Hg2O4W (Pc) by r²SCAN => computed Kane parameter Ep for the transition across the lowest direct bandgap 0.00 eV
Br7Cs3S2Ti2 (Cmcm) by r²SCAN => computed Kane parameter Ep for the transition across the lowest direct bandgap 0.01 eV